Calculated properties

HfO2 (Pca21) by DFT-PBEsol (remark: doubtful: it includes the strain energy of another functional's geometry) → formation energy -3.64 eV/atom [experiment: HfO2 (monoclinic, P21/c): formation enthalpy = -1145 kJ/mol]
α-WB (I4₁/amd), (110) facet, d_slab = 6.6 Å by DFT-PBEsol → density of states within about 0.4 eV of the Fermi level 0.438 states/eV per atom